Q: What does GGA-PBEsol give for Ti5Mn4Co (P4/mmm)?
A: The formation energy is -0.34 eV per atom.

Q: What does HSE give for Ag3LaAs2 (#164)?
A: The onset of strong absorption (10 per μm) is 1.280 eV, the reflectance at 589 nm is 52.28 %, the refractive index at 589 nm is 4.548, the extinction coefficient at 589 nm is 2.710, the refractive index at 193 nm is 1.550 and the extinction coefficient at 193 nm is 1.968.

Q: What does SCAN give for Co6NiTa2Si2 (#156)?
A: The density of states within about 0.4 eV of the Fermi level is 0.806 states/eV per atom.

Q: What does GGA-PBEsol give for TlTiSe2 (#15)?
A: The formation energy is -0.72 eV per atom.

Task: estimate the r²SCAN result for Ca2RuCoSn4 (#38).
Answer: calculated band gap 0.00 eV

Q: What does GGA-PBEsol give for KAgO2 (#12)?
A: The lowest optical phonon at the zone centre (negative if imaginary) is 100.0 cm⁻¹.

Q: What does MACE-MPA-0 (machine-learned potential) give for ErZrCo2 (#225) (under biaxial strain of +1.5% in the (110) plane)?
A: The energy relative to the unstrained cell is 3.610 meV/atom and the mean in-plane stress, positive in tension is 2.185 GPa.

Task: estimate the HSE result for B-Ta2O5 (C2/c) (-4.5% uniaxial strain along [100]).
Answer: longest distance from Ta to its first shell of neighbours 2.206 Å and mean transverse strain 1.240 %

Task: estimate the MS0 result for CoPt (P-3m1) (+1% biaxial strain in the (0001) plane).
Answer: net magnetic moment 1.14 μB per atom
In the lab, unstrained CoPt (CuAu type, P4/mmm) shows a saturation moment per atom of 1 μB (0 K, ordered state).

Task: estimate the LDA result for In2Te (#63) (at a pressure of 2 GPa).
Answer: density of states within about 0.2 eV of the Fermi level 0.426 states/eV per atom

Q: What does GW (G0W0 from PBE) give for W2CrSe4Te2 (P3m1) (+1.5% biaxial strain in the (0001) plane)?
A: The calculated smallest direct gap is 0.751 eV.

Q: What does HSE give for Mg3WN4 (C2/m) (-0.5% biaxial strain in the (001) plane)?
A: The calculated band gap is 2.94 eV.

Task: estimate the r²SCAN-L result for PdPtGe2S6 (#8) (lattice parameters set to PdPtSi2S6 values).
Answer: calculated band gap 1.15 eV

Task: estimate the HSE result for Ti3Sn (#221).
Answer: density of states within about 0.2 eV of the Fermi level 0.838 states/eV per atom

Q: What does MACE-MPA-0 (machine-learned potential) give for ScAgS2 (#156) (remark: without LO-TO splitting)?
A: The highest zone-center phonon frequency is 347 cm⁻¹.

Q: What does HSE give for Cr3NbHf2N6 (#156)?
A: The net magnetic moment is 0.62 μB per atom.

Q: What does DD-r²SCANH give for C38H22 (#14)?
A: The calculated band gap is 2.37 eV.

Task: estimate the r²SCAN result for Ti3C2O (#12).
Answer: density of states within about 0.4 eV of the Fermi level 0.332 states/eV per atom, shear modulus (Hill average) 175.3 GPa, Young's modulus (Hill average) 426.1 GPa, Poisson's ratio (Hill average) 0.215, longitudinal speed of sound in a polycrystal 9.757 km/s and transverse speed of sound in a polycrystal 5.879 km/s

Task: estimate the OFR2 result for WLi6 (Fm-3m) (remark: doubtful: a missing or small moment may come from starting with too little spin, or none).
Answer: volume 18.3 Å³ per atom

Q: What does GGA-PBEsol give for double perovskite Sr2CoOsO6 (#87)?
A: The elastic constant C13 is 142.7 GPa, the elastic constant C33 is 222.1 GPa, the elastic constant C44 is 13.51 GPa, the largest spin moment on one atom is 2.579 μB, the Poisson's ratio (Hill average) is 0.410 and the longitudinal speed of sound in a polycrystal is 5.237 km/s.

Q: What does MACE-MPA-0 (machine-learned potential) give for SrCa2Pd9 (R-3m)?
A: The volume is 19.3 Å³ per atom.

Task: estimate the r²SCAN result for ZrTi3Bi2P2 (#156).
Answer: volume 19.6 Å³ per atom

Q: What does LAK give for K2Cd2STeSe (#8) (under biaxial strain of +0.75% in the (001) plane)?
A: The calculated band gap is 1.91 eV.

Task: estimate the r²SCAN+rVV10 result for W2VSnS8 (#44) (under biaxial strain of -1.5% in the (010) plane).
Answer: net magnetic moment 0.11 μB per atom

Q: What does GGA-PBEsol give for Nb3MoC2N2 (P3m1)?
A: The reflectance at 589 nm is 48.79 %, the refractive index at 589 nm is 4.226, the refractive index at 193 nm is 2.249 and the extinction coefficient at 193 nm is 2.436.

Q: What does PET-OMat-S (machine-learned potential) give for FeCu2Al4 (#160) (R3m ordered phase, 50% dissimilar pairs)?
A: The energy relative to the R-3m order with 100% unlike pairs is 48.48 meV/atom.

Task: estimate the r²SCAN+D3(BJ) result for ZnN3 (P21/c).
Answer: volume 13.4 Å³ per atom

Task: estimate the MACE-MPA-0 (machine-learned potential) result for Ti3HfC4 (#65).
Answer: volume 10.8 Å³ per atom

Q: What does HSE give for PbZn4S4Te (#44)?
A: The calculated smallest direct gap is 1.296 eV.

Q: What does HSE give for MgCl2 (#225)?
A: The calculated smallest direct gap is 5.028 eV.
In the lab, MgCl2 (R-3m) shows a band gap of 9.2 eV.

Q: What does r²SCAN give for Ba7ScBi2O2 (#139) (lattice parameters set to Ba7GaBi2O2 values)?
A: The mean distance to the nearest neighbour is 2.958 Å and the mean distance from the Sc site to its 12 nearest neighbours is 3.927 Å.

Q: What does AK13 give for InAl3As3P (#38)?
A: The hole mass (harmonic mean over directions) is 0.334 m_e.